Simulation summary

We ran rev-vdW-DF2 on the band of the Si-H stretch of SiH bonded to two Cl and Si (one mode per cell) at the reacting site after the step SiH2Cl2(g) → SiHCl2* + H* (at two neighbouring top atoms (bare Si and bare Si)) on otherwise hydrogen-terminated Si(111) surface (A_cell = 1.2 nm²) (remark: not checked against measurements; the product may have lower forms) and found that its infrared intensity per cell for polarization perpendicular to the surface is 4.0 km/mol.

When the band of the Si-O stretch of O bonded to Hf and Si (mixed with the Hf-O stretch of O bonded to Hf and Si; one mode per cell) at the reacting site after the step Hf-O-H* + HfCl4 → Hf-O-HfCl3* + HCl (earlier: HfCl4 binds at O-H and loses Cl as HCl, then H2O replaces the grafted group's Cl with OH, releasing HCl (three times)) on α-cristobalite SiO2(101) surface with 4.9 single silanol groups per nm² (A_cell = 1.6 nm²) is calculated with rev-vdW-DF2 (remark: not checked against measurements; the product may have lower forms), the infrared intensity per cell for polarization perpendicular to the surface is 260 km/mol.